Q: What does DFT-PBEsol give for Pd substituting for Cu in La3Cu2Zn7 [C2/m] (1 in 6)?
A: The lattice parameter a is 9.385 angstrom, the lattice parameter b is 5.419 angstrom, the c-axis lattice parameter is 9.199 angstrom, the mean dopant–neighbour distance over the 6 closest atoms is 2.600 angstrom and the ΔV$_{atom}$/V$_{atom}$ is 0.540 %.

Task: estimate the DFT (r2SCAN) result for $\mathrm{C_{S}}$ (4-fold site) in Chevrel-phase Mo$_3$S$_4$ (1 in every 16 substituted).
Answer: lattice parameter a 9.373 angstrom, c-axis lattice parameter 10.75 angstrom, mean dopant–neighbour distance over the 4 closest atoms 2.129 angstrom and ΔV$_{atom}$/V$_{atom}$ -0.705 %

Q: What does DFT (r2SCAN) give for Re substituting for Mo (next to 2 Mo and 6 Ta) in TaMo2 [P-3m1] (1 in 24)?
A: The lattice parameter a is 4.511 angstrom, the c-axis lattice parameter is 5.541 angstrom, the mean dopant–neighbour distance over the 8 closest atoms is 2.756 angstrom and the ΔV$_{atom}$/V$_{atom}$ is -0.180 %.

Task: estimate the DFT (r2SCAN) result for $\mathrm{Bi_{S}}$ (site 1 of 5) in ZnPb$_5$S$_5$Te [Cm, monoclinic] (1 in every 10 substituted).
Answer: lattice parameter a 24.88 angstrom, lattice parameter b 4.228 angstrom, c-axis lattice parameter 6.740 angstrom, mean dopant–neighbour distance over the 5 closest atoms 3.207 angstrom and ΔV$_{atom}$/V$_{atom}$ 1.619 %

Task: estimate the DFT (r2SCAN) result for AlIn$_3$P$_2$Sb$_2$ [Cmm2, orthorhombic].
Answer: lattice parameter a 8.611 angstrom, lattice parameter b 8.687 angstrom and c-axis lattice parameter 6.138 angstrom

Task: estimate the hybrid DFT (HSE06) result for monoclinic barium orthotitanate.
Answer: lattice parameter a 6.165 angstrom, lattice parameter b 7.671 angstrom, c-axis lattice parameter 11.87 angstrom and lattice parameter β (conventional cell) 117.4 deg

Q: What does DFT (r2SCAN) give for $\mathrm{Pb_{Mg}}$ (next to 9 In and 3 Mg) in In$_3$Mg$_4$ [P6$_3$/m, hexagonal] (1 in every 16 substituted)?
A: The lattice parameter a is 8.431 angstrom, the c-axis lattice parameter is 5.329 angstrom, the mean dopant–neighbour distance over the 12 closest atoms is 3.309 angstrom and the ΔV$_{atom}$/V$_{atom}$ is 1.979 %.

Q: What does DFT (r2SCAN) give for $\mathrm{Zr_{Ta}}$ in Al$_4$Ni$_2$NbTa [Cm, monoclinic] (1 in every 4 substituted)?
A: The lattice parameter a is 9.000 angstrom, the lattice parameter b is 3.744 angstrom, the c-axis lattice parameter is 7.809 angstrom, the mean dopant–neighbour distance over the 12 closest atoms is 2.873 angstrom and the ΔV$_{atom}$/V$_{atom}$ is 1.512 %.

Task: estimate the DFT (r2SCAN) result for CrZnPO$_5$ [P$\bar{1}$, triclinic].
Answer: lattice parameter a 5.366 angstrom, lattice parameter b 5.366 angstrom and c-axis lattice parameter 7.107 angstrom

Task: estimate the DFT (r2SCAN) result for Pd$_4$Sr$_2$As$_3$Sb [P$\bar{4}$m2, tetragonal].
Answer: lattice parameter a 4.476 angstrom and c-axis lattice parameter 10.40 angstrom

Q: What does DFT (r2SCAN) give for Ca2AuZn3 [Cm]?
A: The lattice parameter a is 10.48 angstrom, the lattice parameter b is 4.523 angstrom, the c-axis lattice parameter is 7.320 angstrom, the crystallographic density D$_x$ is 6.250 g cm⁻³, the avg. NN distance r$_{NN}$ is 2.773 angstrom and the mean interatomic distance between calcium and its 16 nearest neighbouring atoms is 3.347 angstrom.

Task: estimate the hybrid DFT (HSE06) result for Zn$_4$Cd$_3$Se$_7$ [R3, rhombohedral].
Answer: lattice parameter a 11.01 angstrom and c-axis lattice parameter 10.21 angstrom